Computed values

## InGaZnO4 in a low-density amorphous state at 5.53 g/cm³, Zn atom (with a share of the trapped electrons; neighbours O at 1.94, 1.98 and 2.13 Å; nearest metal In at 2.52 Å; 2.7 Å from the defect) at an O vacancy holding one H (charge -1; as H on metal; the missing O was bonded to 1 In, 2 Ga and 1 Zn; nearest metals Ga at 1.8 Å, In at 2.5 Å, Ga at 2.5 Å, Zn at 2.7 Å and Zn at 2.9 Å)
HSE06 ΔSCF on r2SCAN geometries results
remark: not checked against measurements; a learned potential made the glass; it may ionize in a larger cell; metals trap two of the electrons, and in HSE06 such forms are almost never as stable as charge +1; includes a lasting rearrangement of the glass; without the cell's charged background, about 0.2 eV higher per unit of positive charge
core-level Zn 2p binding-energy shift (relative to its element's mean in the defect-free film): -0.60 eV